Calculated properties

compound	system	method	ground-state q_Bader(Ge) [e]	Bader charge difference Δq of Ge (defective minus pristine crystal) [e]
germanium (Ge)	Zn at an interstitial site (Zn_i), at the measured lattice, charge +2, atom: Ge with 4 Ge at 2.47 to 2.52 Å and 1 Zn at 2.56 Å, 2.6 Å from the defect	r2SCAN meta-GGA	-0.11	-0.11